Task: estimate the HSE result for Ga4GeS4 (space group Pa-3).
Answer: E_f -0.66 eV per atom

Task: estimate the r²SCAN result for RbAu4In6 (space group P-6m2).
Answer: E_f -0.33 eV per atom

Q: What does r²SCANh give for SrZn2O3 (space group Cmc21)?
A: The E_f is -2.09 eV per atom.

Task: estimate the r²SCAN result for GaO3Si (space group P2_1).
Answer: E_f -2.43 eV per atom

Task: estimate the r²SCAN result for Mo5TiV6 (space group Cmmm).
Answer: E_f -0.10 eV per atom

Task: estimate the r²SCAN+rVV10 result for terbium disulfide (space group P2_1/c).
Answer: E_f -2.06 eV per atom

Q: What does HSE give for LaZnPO (space group R-3m)?
A: The E_f is -2.01 eV per atom.

Q: What does r²SCAN give for Sc3PbB (space group Pm-3m)?
A: The E_f is -0.63 eV per atom.

Q: What does r²SCAN+rVV10 give for VZn2 (space group Cmmm)?
A: The E_f is -0.12 eV per atom.

Q: What does r²SCANh give for N2O11Sr2Ti6 (space group C2/m)?
A: The E_f is -3.11 eV per atom.

Q: What does GGA-PBEsol give for lead sesquioxide (space group P2_1/c)?
A: The E_f is -1.00 eV per atom.
When it is measured, the formation enthalpy is -491.7 kJ/mol (298 K).

Task: estimate the r²SCAN result for AlB3Sc (space group Cmcm).
Answer: E_f -0.60 eV per atom